Within DD-PBE0 on HSE06 geometries, a complex of arsenic substituting for silicon and the fluorine interstitial in α-quartz silica in P3₂21 (charge +1, spin 1/2, about C1 symmetry, nucleus: O with 1 As at 1.68 Å and 1 Si at 1.68 Å, 2.38 Å from the atom with the most spin) is found to have an isotropic ¹⁷O hyperfine coupling a of -2.51 MHz, an axial ¹⁷O hyperfine coupling b (A∥ = a + 2b) of -6.76 MHz, a quadrupole coupling eQVzz/h of ¹⁷O of -9.66 MHz and a net spin on the atom (in its Voronoi cell) of 0.031 electrons.